Q: What does HSE06 on r2SCAN geometries give for an H atom (neighbours Ga at 1.67 Å (which has 4 O), Ga at 1.82 Å (4 O); nearest O at 2.35 and 2.46 Å) at an O vacancy with two H 3.9 and 4.1 Å away (charge 0; as two H on metals; the missing O was bonded to 3 Ga; the metals nearest to the vacant site are Ga at 2.1 Å, Ga at 2.1 Å, Ga at 2.8 Å, Ga at 2.9 Å and Ga at 2.9 Å) in amorphous indium gallium oxide with an atomic In:Ga ratio of 1:5 (remark: such values missed their lab check, which had only other elements; a learned potential made the glass; includes a lasting rearrangement of the glass)?
A: The quadrupole coupling C_Q of ²H is 0.051 MHz and the field-gradient asymmetry η is 0.70.

Q: What does r2SCAN give for the nitrogen-nitrogen pair (N_O–N_O) in C-type scandium oxide (C2-symmetric defect with net charge +1)?
A: The bond length N-N (at the defect) is 1.369 Å and the net spin moment is 1 μB.

Q: What does PBEsol give for Ni/Zr(0001) (single adatom, B step, triangular microfacet) (remark: the same calculation in r2SCAN+rVV10 missed its lab check on metal adatoms; the adatom is metastable, as it's lower once it enters or rearranges the surface)?
A: The adsorption energy at the step's foot, from the free atom (negative if bound) is -5.879 eV.

Task: estimate the r2SCAN with half a core hole result for the mean spectrum of 8 random O atoms in a-In–Ga–Zn–O with cation ratio In:Ga:Zn = 10:1:1 (defect-free, melt-quenched sample 5, broadened by 1 eV, energy scale aligned to the experimental peak of ZnO) (remark: such values missed their lab check; a learned potential made the glass).
Answer: onset of the O K-edge absorption (where the cross-section reaches 0.25 Mb) 531.43 eV, centroid of the O K-edge absorption (over 528 to 548 eV) 538.39 eV, peak energy of the O K-edge absorption (1st of 2 peaks) 533.5 eV and peak energy of the O K-edge absorption (2nd of 2 peaks) 538.3 eV

Task: estimate the BEEF-vdW on rescaled rev-vdW-DF2 geometries result for Rh antisite (Al site, 2.2 Å below the surface) in Al/Rh-terminated RhAl(110) (remark: the same calculation in rev-vdW-DF2 missed its lab check on pure metals).
Answer: substitution energy (Rh taken from solid Rh, Al returned to solid Al) 2.88 eV and segregation energy (from the like site 4.3 Å deep, negative if this site is favored) -0.07 eV

Task: estimate the HSE06 on r2SCAN geometries result for an In atom (bonded to 6 O; 2.34 Å from the defect) at an O vacancy (charge 0; the missing O was bonded to 1 In and 2 Ga; nearest metals Ga at 1.5 Å, Ga at 1.7 Å, In at 2.3 Å, In at 3.5 Å and In at 3.6 Å) in amorphous In-Ga oxide (In:Ga = 1:1) (remark: such values missed their lab check, which had only other elements; a learned potential made the glass).
Answer: quadrupole coupling C_Q of ¹¹⁵In 347 MHz

Q: What does HSE06 give for B on C's site near the interface of SiO2 on 4H-SiC(11-20) (2.2 Å into the 4H-SiC from interface 1) (remark: one site in one model; includes a wider rearrangement of the stack; this method missed its lab check)?
A: The transition level above valence band of 4H-SiC (+2/+1) is 0.00 eV and the transition level above valence band of 4H-SiC (+1/-1) is 1.12 eV.

Q: What does HISS + transition-state theory with r2SCAN prefactors give for an O vacancy in amorphous InGaZnO4 (cooled at 3 K/ps) (168-atom sample no. 1) (remark: a learned potential made the glass; not checked against measurements)?
A: The log10 of the defect's diffusivity in cm²/s (charge +2, at 100 °C) is -21.8, the log10 of the defect's diffusivity in cm²/s (charge +2, at 200 °C) is -17.4, the log10 of the defect's diffusivity in cm²/s (charge +2, at 300 °C) is -14.6 and the log10 of the defect's diffusivity in cm²/s (charge +2, at 400 °C) is -12.6.

Task: estimate the optB88-vdW//rev-vdW-DF2 result for the reaction Si3H8* + Cl* → SiH3SiH2SiH2* + HCl* on Ni/Si-terminated NiSi(111) precovered with 6.9 Cl per nm² (1.16 nm² cell) (remark: the same calculation in rev-vdW-DF2 missed its lab check on clean surfaces' barriers; the surface itself rearranges).
Answer: reverse activation barrier from the separately adsorbed products 1.11 eV

Task: estimate the r2SCAN on HSE06 geometries result for the aluminum-titanium pair (Al_Si–Ti_Si) in beta-silicon nitride (charge 0, spin 1/2, about C1 symmetry, nucleus: Al with 4 N at 1.81 to 1.90 Å, part of the defect, 1.9 Å from the atom with the most spin).
Answer: quadrupole coupling eQVzz/h of ²⁷Al 6.92 MHz and net spin on the atom (in its Voronoi cell) -0.003 electrons

Task: estimate the r2SCAN result for HfO2 in the tetragonal P42/nmc structure with Tm replacing 6.25% of the cations, charge-balanced by vacancies on 1.56% of the O sites (zero stress, one Hf30Tm2O63 special quasirandom structure (SQS)) (remark: the same calculation in r2SCAN+rVV10 missed its lab check; the tetragonal cell has distorted in this method).
Answer: energy relative to the polar Pca21 phase 44.4 meV per formula unit

Task: estimate the r2SCAN+rVV10//rev-vdW-DF2 result for the elementary step CH2OH* + * → CHOH* + H* on NiAl(100) with Al termination (remark: the same calculation in rev-vdW-DF2 missed its lab check).
Answer: activation barrier from the adsorbed reactant 1.68 eV

Task: estimate the r2SCAN result for the P-decorated Σ17 (410)[001] symmetric tilt GB in face-centred cubic Cu (occupying Cu lattice sites, 1.26 solutes per nm²).
Answer: shortest P-Cu distance 2.26 Å, Bader charge of the P solute -0.56 e and expansion normal to the boundary, relative to the clean one -0.01 Å

Task: estimate the G0W0@ωB97X-D3(BJ)//ωB97X-D3(BJ) result for gaseous MoMeF2 (name: difluoro(methyl)molybdenum) (remark: not checked against measurements).
Answer: binding energy of occupied level 13 (counted from the highest, with levels of like energy grouped) 15.6 eV, binding energy of occupied level 14 (counted from the highest, with levels of like energy grouped) 16.0 eV, binding energy of occupied level 15 (counted from the highest, with levels of like energy grouped) 22.4 eV, binding energy of occupied level 16 (counted from the highest, with levels of like energy grouped) 35.3 eV and binding energy of occupied level 17 (counted from the highest, with levels of like energy grouped) 35.8 eV

Q: What does ωB97X-D3(BJ) give for TS(RhCl(PF3) + H2S → RhH(SH)Cl(PF3), gas-phase oxidative addition) (reaction path with spin multiplicity 3)?
A: The S-H distance (breaking bond) is 1.82 Å, the S-H Mayer bond order (breaking bond) is 0.33, the Rh-S distance (forming bond) is 2.32 Å, the Rh-S Mayer bond order (forming bond) is 0.83, the Rh-H distance (forming bond) is 1.62 Å and the Rh-H Mayer bond order (forming bond) is 0.60.

Q: What does HISS give for oxygen vacancy (V_O) in amorphous indium gallium zinc oxide with In:Ga:Zn = 5:1:3 (E_F = E_CBM, μ = ½E(O2)) (remark: a learned potential made the glass; not checked against measurements)?
A: The standard deviation over samples of the formation energy at the most stable site (charge +2) is 0.26 eV.

Q: What does PBEsol give for decohesion at a (100) layer of silicon atoms substituting for iron in Fe (iron) (#229) (silicon sheet concentration 3.22/nm², equivalent to 1 in every 4 primitive planar cells, neutral supercell, split at an interlayer distance of 1.39 Å) (remark: this method missed its lab check)?
A: The change in the relaxed work of separation per Si atom (its segregation energy from the crystal to the new surface, negative if it embrittles) is -0.61 eV and the relative change in the relaxed work of separation (from the pure crystal's) is -5.1 %.

Task: estimate the HSE06 ΔSCF result for an In atom (bonded to 6 O at 2.05 to 2.33 Å; 4.0 Å from the defect's centre; 1.7 Å into the amorphous InGaZnO4 from the interface) at N on O's site with added H (charge +5; spin moment 1 μB; 0.9 Å into the amorphous InGaZnO4 from the interface) in a stack of amorphous SiO2 on amorphous InGaZnO4 (model 2) (remark: atoms' shifts narrowly missed their lab check; one small model of the interface; the mean of any spin-split line; includes a wider rearrangement of the stack; an unsure alignment; atoms move off their sites).
Answer: core-level In 3d binding-energy shift (relative to the same atom without the defect) 1.25 eV

Task: estimate the r2SCAN on HSE06 geometries result for Al on Ti's site next to interstitial H in anatase TiO2 (I41/amd) (charge +1, spin 1/2, about Cs symmetry, nucleus: Ti with 6 O at 1.87 to 2.35 Å, 2.35 Å from the atom with the most spin) (remark: a lower, rearranged state exists; in a test radical the isotropic part was over 25% off the all-electron value).
Answer: isotropic ⁴⁷Ti hyperfine coupling a 1.87 MHz and axial ⁴⁷Ti hyperfine coupling b (A∥ = a + 2b) -0.06 MHz

Task: estimate the r2SCAN+rVV10//rev-vdW-DF2 result for the reaction CH3C(CH)(CH3)NH2* + O* → CH3C(C)(CH3)NH2* + OH* on W(110) (remark: not checked against measurements).
Answer: reaction energy (each species adsorbed separately) 0.52 eV

Task: estimate the transition-state theory on HSE06-D3(BJ)//r2SCAN+rVV10 result for the reaction SiH4(g) → SiH3* + H* (dissociative adsorption) at two atoms of one trimer (bare As and bare As) on (2×2) reconstruction of clean GaAs(111)B (lateral cell area of 1.66 nm²) (remark: r2SCAN+rVV10 missed its lab check on barriers; a lower path may exist).
Answer: log10 of the rate of crossing the barrier in s⁻¹ (from the gas at 1 Torr, per free site, 400 °C) -9.0, log10 of the rate of crossing the barrier in s⁻¹ (from the gas at 1 Torr, per free site, 550 °C) -6.7, log10 of the rate of crossing the barrier in s⁻¹ (from the gas at 1 Torr, per free site, 700 °C) -5.1, log10 of the rate constant of crossing the barrier in s⁻¹ (from the adsorbed state, 400 °C) -3.1, log10 of the rate constant of crossing the barrier in s⁻¹ (from the adsorbed state, 550 °C) -0.4 and log10 of the rate constant of crossing the barrier in s⁻¹ (from the adsorbed state, 700 °C) 1.5

Task: estimate the HSE06 ΔSCF on r2SCAN geometries result for the germanium-magnesium pair (Ge_C–Mg_C) in cubic diamond (carbon) (charge 0, atom: C with 3 C at 1.48 to 1.63 Å, 1 Mg at 1.83 Å and 1 Ge at 2.33 Å, 1.8 Å from the defect) (remark: such values missed their lab check; one k-point can split like atoms by about 0.3 eV).
Answer: core-level C 1s binding-energy shift (relative to the perfect crystal) -1.89 eV

Task: estimate the PBEsol on HSE06 geometries result for the platinum-antimony pair (Pt_Si–Sb_Si) in silicon-I (Q = 0, S = 1/2, point group ~Cs).
Answer: net spin on all the Pt atoms 0.17 electrons, net spin on all the Sb atoms 0.02 electrons and net spin on all the Si atoms 0.81 electrons

Q: What does DD-PBE0 on HSE06 geometries give for a hafnium dopant on a gallium site in zincblende gallium phosphide (#216) (charge -1, spin 1, about C3v symmetry, nucleus: Ga with 4 P at 2.34 to 2.37 Å, 3.88 Å from the atom with the most spin, mean of 3 alike) (remark: the isotropic part lacks core polarization)?
A: The isotropic ⁶⁹Ga hyperfine coupling a is 113 MHz and the axial ⁶⁹Ga hyperfine coupling b (A∥ = a + 2b) is 1.65 MHz.

Q: What does LAK on r2SCAN geometries give for an O atom (neighbours In at 2.16 Å (which has 5 O), In at 2.17 Å (5 O), In at 2.21 Å (5 O), In at 2.31 Å (6 O); 2.88 Å from the defect) at an O vacancy holding two H (charge 0; as two H on metals; the missing O was bonded to 4 In; nearest metals In at 2.2 Å, In at 2.2 Å, In at 2.3 Å, In at 2.4 Å and Ga at 3.7 Å) in amorphous indium gallium oxide with an atomic In:Ga ratio of 2:1 (remark: such values missed their lab check; a learned potential made the glass)?
A: The quadrupole coupling C_Q of ¹⁷O is -3.00 MHz and the field-gradient asymmetry η is 0.68.

Task: estimate the PBE0-D3(BJ)/SMD//B3LYP-D4 result for H2F3⁻ attack on a Si(CH3)3-NHSiH3 cluster representing SiCN with Si–N bond rupture in aqueous medium (direct mechanism with no adduct intermediate, 3 additional explicit waters, etchant concentration 1 mol/L) (remark: this method missed its lab check; the change with temperature is unreliable; ωB97M-V's Si-N barriers are far below those from measured etch rates).
Answer: log10 of the Eyring rate per bond in s⁻¹ (80 °C, 1 mol/L of etchant) 2.4

Task: estimate the r2SCAN result for an O atom (bonded to 1 In, 1 Ga and 2 Zn at 1.84 to 2.29 Å) in a-In–Ga–Zn–O with cation ratio In:Ga:Zn = 3:2:1 (quenched, defect-free, sample ID 5) (remark: such values missed their lab check; a learned potential made the glass).
Answer: quadrupole coupling C_Q of ¹⁷O 2.50 MHz and field-gradient asymmetry η 0.50

Q: What does G0W0@ωB97X-D3(BJ)//ωB97X-D3(BJ) give for gaseous Co(CO)2(NO)(NMe3) (name: dicarbonyl(nitrosyl)(trimethylamine)cobalt) (remark: not checked against measurements; spin-contaminated)?
A: The binding energy of occupied level 25 (counted from the highest, with levels of like energy grouped) is 19.9 eV, the binding energy of occupied level 26 (counted from the highest, with levels of like energy grouped) is 20.6 eV, the binding energy of occupied level 27 (counted from the highest, with levels of like energy grouped) is 21.6 eV, the binding energy of occupied level 28 (counted from the highest, with levels of like energy grouped) is 23.7 eV, the binding energy of occupied level 29 (counted from the highest, with levels of like energy grouped) is 29.5 eV and the binding energy of occupied level 30 (counted from the highest, with levels of like energy grouped) is 33.7 eV.

Q: What does G0W0@ωB97X-D3(BJ)//ωB97X-D3(BJ) give for gaseous Ir(O)H (name: hydridooxoiridium) (remark: not checked against measurements)?
A: The binding energy of occupied level 7 (counted from the highest, with levels of like energy grouped) is 12.8 eV, the binding energy of occupied level 8 (counted from the highest, with levels of like energy grouped) is 12.8 eV, the binding energy of occupied level 9 (counted from the highest, with levels of like energy grouped) is 13.6 eV, the binding energy of occupied level 10 (counted from the highest, with levels of like energy grouped) is 13.7 eV, the binding energy of occupied level 11 (counted from the highest, with levels of like energy grouped) is 14.5 eV and the binding energy of occupied level 12 (counted from the highest, with levels of like energy grouped) is 15.1 eV.

Q: What does LDA give for planar-constrained hexagonal h-Al0.75Sc0.25N with 8.33% of the cations replaced by Mg and 8.33% by Ti (zero stress, one Al28Sc12Ti4Mg4N48 special quasirandom structure (SQS)) (remark: not checked against measurements)?
A: The lattice constant a is 3.408 Å and the lattice constant c is 4.229 Å.

Q: What does optB88-vdW on rev-vdW-DF2 geometries give for an ordered monolayer of the phosphonic acid C12H27O3P (R-PO(OH)2 → RPO3H* + H*, R = dodecyl, H* on a surface anion) on bare (001)-oriented monoclinic ZrO2 surface (molecular coverage 3.73 nm⁻², 1 per periodic cell) (remark: not checked against measurements; the surface may rebuild to a lower form; includes a rearrangement of the surface)?
A: The reaction energy per molecule (from the uncoated surface and the gas, negative if favourable) is -4.69 eV.

Task: estimate the HSE06 on r2SCAN geometries result for an O atom (bonded to 3 Ga at 1.82 to 1.95 Å) (the higher in coupling of 2 such) in amorphous Ga2O3 (defect-free, quenched sample 8) (remark: such values missed their lab check; a learned potential made the glass).
Answer: quadrupole coupling C_Q of ¹⁷O 5.73 MHz